Calculated properties

formula	symmetry	method	mean atomic volume [Å^3/atom]
Ta5Re	P4/mmm, tetragonal	SevenNet-l3i5 (machine-learned potential)	17.6